First-principles data

Q: What does r2SCAN+SOC give for tetragonal AuLaPtSi<sub>2</sub>(1 0 0) [P4/nmm, No. 129] (10.8 Å thick film)?
A: The work function is 4.14 eV.

Q: What does r²SCAN give for Cl incorporated on the P sublattice (8-fold site) in monoclinic P<sub>2</sub>W [C2/m, No. 12] (8.33% Cl doping)?
A: The density of states within about 0.4 eV of the Fermi level is 0.306 states/eV per atom.

Task: estimate the r²SCAN result for Cu incorporated on the Si sublattice in tetragonal Ba<sub>3</sub>O<sub>5</sub>Si [I4/mcm, No. 140] (site fraction 1/4).
Answer: net spin moment of the cell 3 μB and largest spin moment on one atom 1.028 μB

Q: What does r²SCAN give for a slab cut parallel to the (001) plane of FeIr<sub>3</sub>Ru (thickness t ≈ 10 Å (ordered-cell indices)) (remark: doubtful)?
A: The work function is 5.26 eV.

Q: What does HSE06 give for Ga incorporated on the In sublattice in rhombohedral InMn<sub>2</sub>O<sub>6</sub>Sc [R3, No. 146] (site fraction 1/4)?
A: The computed gap between filled and empty levels is 1.019 eV, the net spin moment of the cell is 32 μB and the largest spin moment on one atom is 4.416 μB.

Task: estimate the EAM (force field) result for trigonal Cu<sub>9</sub>NiPt<sub>2</sub>(0001) [P-3m1, No. 164] (12.5 Å thick film).
Answer: surface energy 2.14 J/m²

Task: estimate the HSE06 result for a slab cut parallel to the (11-20) plane of CMgN<sub>2</sub> (~8 Å thick, outermost Mg replaced by Zn).
Answer: computed band gap 4.38 eV

Task: estimate the r²SCAN result for a neutral O interstitial in monoclinic Al<sub>6</sub>CuTi<sub>7</sub> [P2/m, No. 10] (28-atom supercell).
Answer: density of states within about 0.4 eV of the Fermi level 0.792 states/eV per atom

Task: estimate the PET-MAD-S 1.6 (machine-learned potential) result for monoclinic CaMg<sub>5</sub>Se<sub>6</sub>(0 1 0) [C2/m, No. 12] (11.7 Å thick film).
Answer: surface energy 0.91 J/m²

Q: What does HSE06 give for tetragonal Pd<sub>4</sub>Ti<sub>3</sub>(0 0 1) [I4/mmm, No. 139] (10.2 Å thick film) (remark: doubtful: it includes the strain energy of another functional's geometry)?
A: The surface energy is 2.21 J/m².

Task: estimate the r²SCAN result for tetragonal GaInTe<sub>2</sub>(1 0 1) [I4/mcm, No. 140] (5.2 Å thick film) (remark: doubtful: it includes the strain energy of another functional's geometry).
Answer: surface energy 0.14 J/m²

Q: What does PBEsol give for FeCo4Sb4 [I4/m]?
A: The density of states within about 0.4 eV of the Fermi level is 0.799 states/eV per atom, the spin polarisation near the Fermi level is -22.95 % and the largest spin moment on one atom is 2.416 μB.